{"compound": "Cl at the Σ13 (510)[001] symmetric tilt grain boundary in fcc Cu", "system": "substituting for Cu, 3.07 solute atoms per nm²", "method": "DFT (r2SCAN)", "d_min(Cl-Cu) [Å]": 2.32, "Q_Bader of solute Cl [e]": -0.60, "grain boundary expansion relative to the clean boundary, measured along the boundary normal [Å]": 0.27}